First-principles data

Within DFT (PBEsol), hexagonal SrCu3Si2 (No. 194) is found to have a density of electronic states g(E) within roughly 0.4 eV on either side of the Fermi level of 0.360 states/eV per atom, a G_Hill of 40.07 GPa, an isotropic Young's modulus in the Voigt–Reuss–Hill (VRH) scheme of 104.7 GPa, a stiffness matrix element C11 of 166.1 GPa, a stiffness matrix element C12 of 107.9 GPa and a stiffness matrix element C13 of 39.99 GPa.
Within DFT-LDA, a neutral Ca interstitial in tetragonal Ca3Mg4La (No. 123) (32 atoms per supercell) is found to have a density of electronic states g(E) within roughly 0.4 eV on either side of the Fermi level of 0.903 states/eV per atom.
Within DFT-LDA, a neutral Sn interstitial in hexagonal Zr5AlSn3 (No. 193) (36 atoms per supercell) is found to have a density of electronic states g(E) within roughly 0.4 eV on either side of the Fermi level of 0.607 states/eV per atom.
orthorhombic RhCoNi4Al6 (No. 25) was studied in r2SCAN+rVV10, where its density of electronic states g(E) within roughly 0.4 eV on either side of the Fermi level equals 0.399 states/eV per atom, its spin polarization near EF equals -7.74 % and its max. atomic spin moment ms equals 1.101 Bohr magnetons.
tetragonal MnNiZn6 (No. 123) was studied in r2SCAN meta-GGA, where its density of electronic states g(E) within roughly 0.4 eV on either side of the Fermi level equals 0.318 states/eV per atom, its spin polarization near EF equals -8.85 % and its max. atomic spin moment ms equals 3.425 Bohr magnetons.
A neutral Sc vacancy in ScTiNi4Ga2 (P-6m2) (32-atom cell) was studied in WC, where its density of electronic states g(E) within roughly 0.4 eV on either side of the Fermi level equals 0.723 states/eV per atom.
Within rev-vdW-DF2, P incorporated on the As sublattice in monoclinic Sr2Ru2As2N (No. 12) (1/8 substitution) is found to have a density of electronic states g(E) within roughly 0.4 eV on either side of the Fermi level of 0.498 states/eV per atom.
Within r2SCAN+rVV10, W substituting for Co in delafossite PdCoO2 (R-3m) (25% W) is found to have a density of electronic states g(E) within roughly 0.4 eV on either side of the Fermi level of 0.533 states/eV per atom.
A neutral Pt vacancy (site 3 of 3) in Ca2Pt4AgGa3 (P-4m2) (40-atom cell) was studied in r2SCAN+SOC, where its density of electronic states g(E) within roughly 0.4 eV on either side of the Fermi level equals 0.348 states/eV per atom.
Within DFT (PBEsol), Sr2LaIr6Si6 (Fmmm) (remark: doubtful: it relaxed to a cell whose proportions differ from the given one's by over 8%) is found to have a density of electronic states g(E) within roughly 0.4 eV on either side of the Fermi level of 0.317 states/eV per atom and an alloy formation enthalpy from the I4/mmm parent compounds SrIr2Si2 and LaIr2Si2 of -1.132 meV/atom.
Within r2SCAN meta-GGA, a neutral Si vacancy (next to 1 Ge, 4 Mo, 4 Si and 1 W) in WMoGeSi3 (P4/mmm) (48-atom cell) is found to have a density of electronic states g(E) within roughly 0.4 eV on either side of the Fermi level of 0.247 states/eV per atom.
Mg incorporated on the Mn sublattice in L12 MnPt3 (No. 221) (1/8 substitution) was studied in DFT-LDA, where its density of electronic states g(E) within roughly 0.4 eV on either side of the Fermi level equals 0.877 states/eV per atom, its spin polarization near EF equals 37.58 %, its total magnetic moment per cell equals 28.3 Bohr magnetons and its max. atomic spin moment ms equals 3.528 Bohr magnetons.